According to r2SCAN+rVV10, the 121Sb Mössbauer spectrum of Ag₂Cl₈Sb (space group C2/m) has an isomer shift (IS) at the Sb site relative to InSb of 3.10 mm/s, a Sb Mössbauer quadrupole coupling constant e²qQ of 1.11 mm/s, a Sb-site V_zz of -2.53 ×10²¹ V/m² and an asymmetry parameter η of the Sb EFG tensor of 0.80. At the DFT (r2SCAN) level, the 121Sb Mössbauer spectrum of Pd2SnSb (space group Pbcm) shows an isomer shift (IS) at the Sb site relative to InSb of -0.25 mm/s, a Sb Mössbauer quadrupole coupling constant e²qQ of -1.53 mm/s, a Sb-site V_zz of 3.50 ×10²¹ V/m² and an asymmetry parameter η of the Sb EFG tensor of 0.46. According to r2SCAN+rVV10, the 121Sb Mössbauer spectrum of CdK₂Rb₂Sb₂ (space group R3̄m) has an isomer shift (IS) at the Sb site relative to InSb of 0.60 mm/s, a Sb Mössbauer quadrupole coupling constant e²qQ of -7.27 mm/s, a Sb-site V_zz of 16.6 ×10²¹ V/m² and an asymmetry parameter η of the Sb EFG tensor of 0.00. According to DFT (r2SCAN), the 121Sb Mössbauer spectrum of Ru2SbAs3 (space group Pm) has an isomer shift (IS) at the Sb site relative to InSb of -0.01 mm/s, a Sb Mössbauer quadrupole coupling constant e²qQ of 12.07 mm/s, a Sb-site V_zz of -27.5 ×10²¹ V/m² and an asymmetry parameter η of the Sb EFG tensor of 0.76. At the r2SCAN+rVV10 level, the 121Sb Mössbauer spectrum of Dy₄Sb₃ (space group I4̄3d) shows an isomer shift (IS) at the Sb site relative to InSb of 1.71 mm/s, a Sb Mössbauer quadrupole coupling constant e²qQ of -3.57 mm/s, a Sb-site V_zz of 8.15 ×10²¹ V/m² and an asymmetry parameter η of the Sb EFG tensor of 0.00. At the DFT (r2SCAN) level, the 121Sb Mössbauer spectrum of ClF₃RbSb (space group P1̄) shows an isomer shift (IS) at the Sb site relative to InSb of -5.91 mm/s, a Sb Mössbauer quadrupole coupling constant e²qQ of 13.96 mm/s, a Sb-site V_zz of -31.8 ×10²¹ V/m² and an asymmetry parameter η of the Sb EFG tensor of 0.25. According to DFT (r2SCAN), the 121Sb Mössbauer spectrum of Cu₅Pd₄Sb (space group P1̄) has an isomer shift (IS) at the Sb site relative to InSb of 1.64 mm/s, a Sb Mössbauer quadrupole coupling constant e²qQ of -4.23 mm/s, a Sb-site V_zz of 9.64 ×10²¹ V/m² and an asymmetry parameter η of the Sb EFG tensor of 0.73. According to r2SCAN+rVV10, the 121Sb Mössbauer spectrum of OSSb₂Sr₅ (space group P4/mmm) has an isomer shift (IS) at the Sb site relative to InSb of 1.74 mm/s, a Sb Mössbauer quadrupole coupling constant e²qQ of -0.26 mm/s, a Sb-site V_zz of 0.58 ×10²¹ V/m² and an asymmetry parameter η of the Sb EFG tensor of 0.00. According to r2SCAN+rVV10, the 121Sb Mössbauer spectrum of antimony(III) oxide fluoride (space group Pnma) has an isomer shift (IS) at the Sb site relative to InSb of -6.57 mm/s, a Sb Mössbauer quadrupole coupling constant e²qQ of 17.41 mm/s, a Sb-site V_zz of -39.7 ×10²¹ V/m² and an asymmetry parameter η of the Sb EFG tensor of 0.30. According to DFT (r2SCAN), the 121Sb Mössbauer spectrum of SbSc₅Zn₂ (space group I4/mcm) has an isomer shift (IS) at the Sb site relative to InSb of 1.88 mm/s, a Sb Mössbauer quadrupole coupling constant e²qQ of 2.18 mm/s, a Sb-site V_zz of -4.97 ×10²¹ V/m² and an asymmetry parameter η of the Sb EFG tensor of 0.00. At the r2SCAN+rVV10 level, the 121Sb Mössbauer spectrum of CoGd₅Sb₂ (space group Pnma) shows an isomer shift (IS) at the Sb site relative to InSb of 1.71 mm/s, a Sb Mössbauer quadrupole coupling constant e²qQ of -1.78 mm/s, a Sb-site V_zz of 4.07 ×10²¹ V/m² and an asymmetry parameter η of the Sb EFG tensor of 0.95. At the r2SCAN+rVV10 level, the 121Sb Mössbauer spectrum of Ag₂SbSe₂Te (space group Cmc2₁) shows an isomer shift (IS) at the Sb site relative to InSb of -3.49 mm/s, a Sb Mössbauer quadrupole coupling constant e²qQ of 3.39 mm/s, a Sb-site V_zz of -7.74 ×10²¹ V/m² and an asymmetry parameter η of the Sb EFG tensor of 0.07. According to DFT (r2SCAN), the 121Sb Mössbauer spectrum of Mg2Pd4CuSb (space group R-3m) has an isomer shift (IS) at the Sb site relative to InSb of 2.04 mm/s and a Sb Mössbauer quadrupole coupling constant e²qQ of 0.11 mm/s. According to DFT (r2SCAN), the 121Sb Mössbauer spectrum of PtCrSbO6 (space group P42nm) has an isomer shift (IS) at the Sb site relative to InSb of 7.52 mm/s, a Sb Mössbauer quadrupole coupling constant e²qQ of -2.50 mm/s, a Sb-site V_zz of 5.69 ×10²¹ V/m² and an asymmetry parameter η of the Sb EFG tensor of 0.96. At the r2SCAN+rVV10 level, the 121Sb Mössbauer spectrum of Cs4AgSb2Cl12 (space group R-3m) shows an isomer shift (IS) at the Sb site relative to InSb of -7.75 mm/s, a Sb Mössbauer quadrupole coupling constant e²qQ of 1.42 mm/s, a Sb-site V_zz of -3.23 ×10²¹ V/m² and an asymmetry parameter η of the Sb EFG tensor of 0.00. At the DFT (r2SCAN) level, the 121Sb Mössbauer spectrum of FeMg₂O₆Sb (space group R3) shows an isomer shift (IS) at the Sb site relative to InSb of 7.82 mm/s, a Sb Mössbauer quadrupole coupling constant e²qQ of -0.73 mm/s, a Sb-site V_zz of 1.66 ×10²¹ V/m² and an asymmetry parameter η of the Sb EFG tensor of 0.01. According to DFT (r2SCAN), the 121Sb Mössbauer spectrum of La₁₀Sb₃Si₃ (space group P6̄2m) has an isomer shift (IS) at the Sb site relative to InSb of 1.27 mm/s, a Sb Mössbauer quadrupole coupling constant e²qQ of -2.93 mm/s, a Sb-site V_zz of 6.69 ×10²¹ V/m² and an asymmetry parameter η of the Sb EFG tensor of 0.30. According to r2SCAN+rVV10, the 121Sb Mössbauer spectrum of MnSbO (space group P4/nmm) has an isomer shift (IS) at the Sb site relative to InSb of -1.65 mm/s, a Sb Mössbauer quadrupole coupling constant e²qQ of 11.88 mm/s, a Sb-site V_zz of -27.1 ×10²¹ V/m² and an asymmetry parameter η of the Sb EFG tensor of 0.06. According to DFT (r2SCAN), the 121Sb Mössbauer spectrum of MgNi₄Sb (space group F4̄3m) has an isomer shift (IS) at the Sb site relative to InSb of 0.65 mm/s and a Sb Mössbauer quadrupole coupling constant e²qQ of 0.00 mm/s. At the DFT (r2SCAN) level, the 121Sb Mössbauer spectrum of GaMgSb (space group Pnma) shows an isomer shift (IS) at the Sb site relative to InSb of 0.39 mm/s, a Sb Mössbauer quadrupole coupling constant e²qQ of 2.44 mm/s, a Sb-site V_zz of -5.58 ×10²¹ V/m² and an asymmetry parameter η of the Sb EFG tensor of 0.33. At the DFT (r2SCAN) level, the 121Sb Mössbauer spectrum of Au₂LaSb (space group Pmmn) shows an isomer shift (IS) at the Sb site relative to InSb of -0.52 mm/s, a Sb Mössbauer quadrupole coupling constant e²qQ of -5.37 mm/s, a Sb-site V_zz of 12.2 ×10²¹ V/m² and an asymmetry parameter η of the Sb EFG tensor of 0.38. According to DFT (r2SCAN), the 121Sb Mössbauer spectrum of C₂GeSbV₄ (space group P6̄m2) has an isomer shift (IS) at the Sb site relative to InSb of -0.09 mm/s, a Sb Mössbauer quadrupole coupling constant e²qQ of 11.13 mm/s, a Sb-site V_zz of -25.4 ×10²¹ V/m² and an asymmetry parameter η of the Sb EFG tensor of 0.00. At the r2SCAN+rVV10 level, the 121Sb Mössbauer spectrum of Bi₃SbTe₆ (space group R3̄m) shows an isomer shift (IS) at the Sb site relative to InSb of -6.13 mm/s, a Sb Mössbauer quadrupole coupling constant e²qQ of 0.23 mm/s, a Sb-site V_zz of -0.53 ×10²¹ V/m² and an asymmetry parameter η of the Sb EFG tensor of 0.00. According to r2SCAN+rVV10, the 121Sb Mössbauer spectrum of Ba6BiSb2As (space group P21/c) has an isomer shift (IS) at the Sb site relative to InSb of 0.85 mm/s, a Sb Mössbauer quadrupole coupling constant e²qQ of 3.00 mm/s, a Sb-site V_zz of -6.83 ×10²¹ V/m² and an asymmetry parameter η of the Sb EFG tensor of 0.61. According to DFT (r2SCAN), the 121Sb Mössbauer spectrum of FeLa₂O₇Sb (space group Imma) has an isomer shift (IS) at the Sb site relative to InSb of 7.61 mm/s, a Sb Mössbauer quadrupole coupling constant e²qQ of -5.47 mm/s, a Sb-site V_zz of 12.5 ×10²¹ V/m² and an asymmetry parameter η of the Sb EFG tensor of 0.26. According to r2SCAN+rVV10, the 121Sb Mössbauer spectrum of BaMgPSbSr (space group Cmc2₁) has an isomer shift (IS) at the Sb site relative to InSb of 1.46 mm/s, a Sb Mössbauer quadrupole coupling constant e²qQ of 6.07 mm/s, a Sb-site V_zz of -13.8 ×10²¹ V/m² and an asymmetry parameter η of the Sb EFG tensor of 0.43. According to DFT (r2SCAN), the 121Sb Mössbauer spectrum of AsNi₂Sb (space group Pbcm) has an isomer shift (IS) at the Sb site relative to InSb of 0.25 mm/s, a Sb Mössbauer quadrupole coupling constant e²qQ of -4.18 mm/s, a Sb-site V_zz of 9.53 ×10²¹ V/m² and an asymmetry parameter η of the Sb EFG tensor of 0.29. At the r2SCAN+rVV10 level, the 121Sb Mössbauer spectrum of As₂La₄Sb (space group Cmcm) shows an isomer shift (IS) at the Sb site relative to InSb of 1.14 mm/s and an asymmetry parameter η of the Sb EFG tensor of 0.96. According to r2SCAN+rVV10, the 121Sb Mössbauer spectrum of AuSbSe (space group Pc) has an isomer shift (IS) at the Sb site relative to InSb of -2.69 mm/s, a Sb Mössbauer quadrupole coupling constant e²qQ of -11.24 mm/s, a Sb-site V_zz of 25.6 ×10²¹ V/m² and an asymmetry parameter η of the Sb EFG tensor of 0.69. At the DFT (r2SCAN) level, the 121Sb Mössbauer spectrum of CoSbSe (space group Pmn2₁) shows an isomer shift (IS) at the Sb site relative to InSb of -0.59 mm/s, a Sb Mössbauer quadrupole coupling constant e²qQ of -15.77 mm/s, a Sb-site V_zz of 36.0 ×10²¹ V/m² and an asymmetry parameter η of the Sb EFG tensor of 0.18. At the DFT (r2SCAN) level, the 121Sb Mössbauer spectrum of α-magnesium silver antimonide shows an isomer shift (IS) at the Sb site relative to InSb of 0.66 mm/s, a Sb Mössbauer quadrupole coupling constant e²qQ of -2.99 mm/s, a Sb-site V_zz of 6.81 ×10²¹ V/m² and an asymmetry parameter η of the Sb EFG tensor of 0.20. According to DFT (r2SCAN), the 121Sb Mössbauer spectrum of Ge₂SbTi₈ (space group C2/m) has an isomer shift (IS) at the Sb site relative to InSb of 2.80 mm/s, a Sb Mössbauer quadrupole coupling constant e²qQ of 3.16 mm/s, a Sb-site V_zz of -7.21 ×10²¹ V/m² and an asymmetry parameter η of the Sb EFG tensor of 0.26.